First-principles data

bare TiN(100) surface, reaction SiMe(NMe2)3 → C7H20N3Si* + H* (by C-H scission, with the H going to the surface's N; SiMe(NMe2)3 = tris(dimethylamino)(methyl)silane), lateral cell area: 1.16 nm² by optB88-vdW//r2SCAN+rVV10 (remark: not checked against measurements) => reaction energy (from the separated reactants to the adsorbed products) -0.27 eV
δ-ZnCl2(100), reaction Zn(NMe2)* + Cl* → Zn vacancy + ZnCl(NMe2)(g) at a top Zn atom (originally bonded to 4 Cl), 1.82 nm² cell by RPBE//r2SCAN+rVV10 (remark: not checked against measurements) => desorption energy of the etch product 1.43 eV